First-principles data

| crystal | space group | case | functional | density of states within about 0.4 eV of the Fermi level [states/eV per atom] |
|---|---|---|---|---|
| tetragonal MoWV6 | P4/mmm | neutral vanadium vacancy defect (site 2 of 3), 32-atom cell | HSE06 | 1.013 |